| Compound | Space group | System | Functional | Remark | Result |
|---|---|---|---|---|---|
| GaAl$_3$N$_3$P | P3m1, No. 156 | point defect Al$_{Ga}$ (q = 0), 32-atom cell | PBE+D3(BJ) | - | density of states within about 0.4 eV of the Fermi energy 0.064 states/eV per atom |
| SbI3Cl3F5 | P1 | - | PBE+D3(BJ) | doubtful | electron band mass 2.44 m0 |
| InGa$_2$P$_2$Sb | I-4m2, No. 119 | (100) surface, 8.2 Å film | MACE-MPA-0 (machine-learned potential) | - | surface energy per unit area 0.50 J m-2 |
| Ti$_2$N$_2$O | Cc, No. 9 | (010) surface, 5.1 Å film | DFT-PBEsol | - | ionisation energy 5.96 eV |
| LiCrPBr | P3m1 | (11-20) surface, 7.0 Å film | DFT-r2SCAN | - | ionisation energy 4.88 eV |
| Sn$_3$S$_5$Se | P3m1, No. 156 | point defect P$_{Se}$, 1 in 4 | PBE+D3(BJ) | - | a-axis lattice constant 3.676 Å; c lattice constant 17.73 Å; mean dopant–neighbour distance over the 3 closest atoms 2.624 Å; ΔV/V (per-atom volumes) -0.490 % |
| HgTe | - | (110)-cut slab, about 7 Å thick, with Se for the outermost Te | DFT-PBE | - | mean nearest-neighbour (NN) spacing 2.727 Å; height difference Δz between the highest and lowest atoms 4.614 Å; substituent–host NN distance in the slab 2.686 Å |
| GdB3O6 | C2/c | Y substituting for Gd, 1 in 4 | LAK | doubtful: it includes the strain energy of another functional's geometry | substitution energy E$_{sub}$ -0.27 eV |